crystal; symmetry; case; lab value; theory; remark; result
GaSBr; -; sheet; -; DFT (PBE); -; hole mass (harmonic mean over directions) 0.463 m_e
Tl3AsSe3; R3m, no. 160; -; band gap 1.3 eV; GW (G₀W₀@PBE); -; calculated band gap 1.22 eV
TiWSi; P3m1, no. 156; -; -; DFT (PBE); -; "density of states within about 0.2 eV of the Fermi level 0.579 states/eV per atom; mean Fermi velocity 2.136 10⁵ m/s"
Pb4S3Se; R-3m, no. 166; -2.4% uniaxial strain along [0001], other dimensions held; -; DFT-LDA; without LO-TO splitting; highest zone-center phonon frequency 240 cm⁻¹
Li2TaNbO6; Pmm2; -; -; r2SCAN meta-GGA; -; formation energy -2.81 eV per atom
GeSb2S4; R3m, no. 160; at 1.5 GPa; -; r2SCAN+rVV10; -; volume 22.4 Å³ per atom
ThGa2; I4_1/amd, no. 141; +1.6% biaxial strain in the (001) plane; -; AM05; -; "energy relative to the unstrained cell 6.216 meV/atom; mean in-plane stress, positive in tension 2.961 GPa"
Y3Sc2AlN6; Cm, no. 8; -; -; DFT (PBEsol); -; formation energy -1.74 eV per atom
SrPbHf2O6; P4/mmm, no. 123; -; -; SCAN; doubtful; mean electron effective mass 0.81 electron masses
MoWTe4; P-6m2, no. 187; -; -; rVV10; -; "density 8.173 g/cm³; mean distance to the nearest neighbour 2.772 Å; lattice constant a 3.605 Å; lattice constant c 14.27 Å; mean distance from the W site to its 6 nearest neighbours 2.774 Å"
Ge2Si; P3m1, no. 156; -; -; r2SCAN+rVV10; -; calculated smallest direct gap 0.221 eV
GaAl4Sb5; Imm2; -0.75% biaxial strain in the (010) plane; -; DFT (PBEsol); -; "longest distance from Al to its first shell of neighbours 2.667 Å; strain normal to the (010) plane 0.500 %"